r²SCAN run on AlIrMgRu (#216) finished: density = 10.27 g/cm³, mean distance to the nearest neighbour = 2.625 Å, lattice constant a = 6.063 Å, mean distance from the Al site to its 8 nearest neighbours = 2.625 Å
r²SCAN run on SrPdAlSi2 (I-4m2) finished: density = 4.938 g/cm³, mean distance to the nearest neighbour = 2.632 Å, lattice constant a = 4.199 Å, lattice constant c = 10.57 Å, mean distance from the Sr site to its 16 nearest neighbours = 3.293 Å
r²SCAN run on Ga5AlAs4N2 (P3m1) finished: density = 5.198 g/cm³, mean distance to the nearest neighbour = 2.191 Å, lattice constant a = 3.749 Å, lattice constant c = 18.45 Å, mean distance from the N site to its 4 nearest neighbours = 2.145 Å
r²SCAN run on O₄PbZn₃ (#115) finished: density = 7.070 g/cm³, mean distance to the nearest neighbour = 2.035 Å, lattice constant a = 3.399 Å, lattice constant c = 9.500 Å, mean distance from the Pb site to its 4 nearest neighbours = 2.379 Å
HSE run on Ga₂P₂Sr (#166) finished: density = 4.273 g/cm³, mean distance to the nearest neighbour = 2.573 Å, lattice constant a = 3.920 Å, lattice constant c = 25.32 Å, mean distance from the Ga site to its 4 nearest neighbours = 2.455 Å
r²SCAN run on Cs3Cu3As2 (R-3m) finished: density = 5.033 g/cm³, mean distance to the nearest neighbour = 2.871 Å, lattice constant a = 6.330 Å, lattice constant c = 21.09 Å, mean distance from Cs to its 14 nearest neighbours = 3.844 Å
r²SCAN run on PZr (#225) finished: density = 5.478 g/cm³, mean distance to the nearest neighbour = 2.646 Å, lattice constant a = 5.292 Å, mean distance from the P site to its 6 nearest neighbours = 2.646 Å [measured: density = 5.43 g/cm³ (α, X-ray), a = 5.27 Å (NaCl type)]
r²SCAN run on AsCaCs (#129) finished: density = 3.683 g/cm³, mean distance to the nearest neighbour = 3.234 Å, lattice constant a = 5.189 Å, lattice constant c = 8.303 Å, mean distance from the Ca site to its 4 nearest neighbours = 2.978 Å
r²SCAN run on AsGaTi (#129) finished: density = 6.357 g/cm³, mean distance to the nearest neighbour = 2.592 Å, lattice constant a = 3.612 Å, lattice constant c = 7.710 Å, mean distance from the Ti site to its 9 nearest neighbours = 2.733 Å
r²SCAN run on As₂MgSr₂ (#36) finished: density = 4.020 g/cm³, mean distance to the nearest neighbour = 2.847 Å, lattice constant a = 4.447 Å, lattice constant b = 16.83 Å, lattice constant c = 7.716 Å, mean distance from As to its 2 nearest neighbours = 2.728 Å
r²SCAN run on GeIrPt (#216) finished: density = 15.91 g/cm³, mean distance to the nearest neighbour = 2.498 Å, lattice constant a = 5.769 Å, mean distance from the Ir site to its 4 nearest neighbours = 2.498 Å
HSE run on CdMg₂STe₄Zn₂ (#8) finished: density = 4.633 g/cm³, mean distance to the nearest neighbour = 2.588 Å, lattice constant a = 22.71 Å, lattice constant b = 4.388 Å, lattice constant c = 6.228 Å, β of the conventional cell = 105.5 °
r²SCAN run on KSnAs (P3m1) finished: density = 4.043 g/cm³, mean distance to the nearest neighbour = 2.918 Å, lattice constant a = 4.131 Å, lattice constant c = 6.468 Å, mean distance from the K site to its 3 nearest neighbours = 3.296 Å
r²SCAN run on MoO₄Pt (#109) finished: density = 8.763 g/cm³, mean distance to the nearest neighbour = 1.970 Å, lattice constant a = 6.535 Å, lattice constant c = 6.301 Å, mean distance from the Mo site to its 6 nearest neighbours = 1.984 Å
r²SCAN run on HfN₃NaZr (#12) finished: density = 7.261 g/cm³, mean distance to the nearest neighbour = 2.228 Å, lattice constant a = 17.58 Å, lattice constant b = 3.258 Å, lattice constant c = 5.644 Å, β of the conventional cell = 108.7 °
r²SCAN run on AlCTa₂ (#160) finished: density = 11.66 g/cm³, mean distance to the nearest neighbour = 2.341 Å, lattice constant a = 3.068 Å, lattice constant c = 21.01 Å, mean distance from the Ta site to its 3 nearest neighbours = 2.177 Å [measured: AlCTa2 (P63/mmc): density = 11.82 g/cm³ (theoretical density from lattice parameters)]
r²SCAN run on Pt₂SrZr (#123) finished: density = 10.84 g/cm³, mean distance to the nearest neighbour = 2.945 Å, lattice constant a = 3.425 Å, lattice constant c = 7.434 Å, mean distance from the Pt site to its 5 nearest neighbours = 2.832 Å
r²SCAN run on AgNiScSn (#216) finished: density = 7.999 g/cm³, mean distance to the nearest neighbour = 2.813 Å, lattice constant a = 6.497 Å, mean distance from the Ag site to its 8 nearest neighbours = 2.813 Å
r²SCAN run on F₂H₄KNa₅ (#65) finished: density = 1.844 g/cm³, mean distance to the nearest neighbour = 2.347 Å, lattice constant a = 4.950 Å, lattice constant b = 14.45 Å, lattice constant c = 4.940 Å, mean distance from K to its 6 nearest neighbours = 2.506 Å
r²SCAN run on Ge₃N₈PbSi₂ (#166) finished: density = 6.904 g/cm³, mean distance to the nearest neighbour = 1.881 Å, lattice constant a = 5.840 Å, lattice constant c = 14.49 Å, mean distance from the Pb site to its 6 nearest neighbours = 2.168 Å
r²SCAN run on Cu₂Ru₃W (#123) finished: density = 12.69 g/cm³, mean distance to the nearest neighbour = 2.610 Å, lattice constant a = 2.748 Å, lattice constant c = 10.64 Å, mean distance from the Ru site to its 12 nearest neighbours = 2.670 Å
r²SCAN run on AlF₄In (#15) finished: density = 4.496 g/cm³, mean distance to the nearest neighbour = 1.914 Å, lattice constant a = 13.56 Å, lattice constant b = 4.955 Å, lattice constant c = 5.137 Å, β of the conventional cell = 111.2 °
r²SCAN run on Cs₃KTe₂ (#115) finished: density = 3.372 g/cm³, mean distance to the nearest neighbour = 3.795 Å, lattice constant a = 6.228 Å, lattice constant c = 8.798 Å, mean distance from the Te site to its 8 nearest neighbours = 3.813 Å
HSE run on CsBaBr3 (I4/mcm) finished: density = 3.618 g/cm³, mean distance to the nearest neighbour = 3.303 Å, lattice constant a = 8.583 Å, lattice constant c = 12.71 Å, mean distance from the Ba site to its 6 nearest neighbours = 3.186 Å [measured: CsBaBr3 (phase not stated): density = 3.8 g/cm³ (single crystal, Eu-doped)]
r²SCAN run on Pd₄Ti (#87) finished: density = 10.55 g/cm³, mean distance to the nearest neighbour = 2.737 Å, lattice constant a = 6.224 Å, lattice constant c = 3.848 Å, mean distance from the Pd site to its 12 nearest neighbours = 2.764 Å
r²SCAN run on Ca₂InNi₂ (#71) finished: density = 4.980 g/cm³, mean distance to the nearest neighbour = 2.696 Å, lattice constant a = 4.224 Å, lattice constant b = 5.553 Å, lattice constant c = 8.882 Å, mean distance from the In site to its 4 nearest neighbours = 2.633 Å
GGA-PBEsol run on Ca₄GeTe₅ (#79) finished: density = 4.765 g/cm³, mean distance to the nearest neighbour = 3.022 Å, lattice constant a = 9.863 Å, lattice constant c = 6.240 Å, mean distance from the Te site to its 6 nearest neighbours = 3.121 Å
r²SCAN run on Zn6S3TeSe2 (C2) finished: density = 4.871 g/cm³, mean distance to the nearest neighbour = 2.394 Å, lattice constant a = 12.52 Å, lattice constant b = 5.602 Å, lattice constant c = 7.927 Å, β of the conventional cell = 108.4 °
r²SCAN run on Fr4BiAsSb4 (Fmm2) finished: density = 5.378 g/cm³, mean distance to the nearest neighbour = 3.231 Å, lattice constant a = 10.34 Å, lattice constant b = 11.57 Å, lattice constant c = 17.17 Å, mean distance from the Sb site to its first shell of neighbours = 2.713 Å
r²SCAN run on F₂LaO₂Y (#99) finished: density = 5.594 g/cm³, mean distance to the nearest neighbour = 2.369 Å, mean distance from Y to its 8 nearest neighbours = 2.396 Å, mean distance from La to its 8 nearest neighbours = 2.478 Å
HSE run on KLiHgS2 (I-4m2) finished: density = 4.370 g/cm³, mean distance to the nearest neighbour = 2.752 Å, lattice constant a = 4.161 Å, lattice constant c = 13.64 Å, mean distance from the Hg site to its 4 nearest neighbours = 2.562 Å
r²SCAN run on CdCu₄Li₅ (#65) finished: density = 4.665 g/cm³, mean distance to the nearest neighbour = 2.578 Å, lattice constant a = 3.762 Å, lattice constant b = 20.10 Å, lattice constant c = 3.778 Å, mean distance from the Cd site to its 12 nearest neighbours = 2.907 Å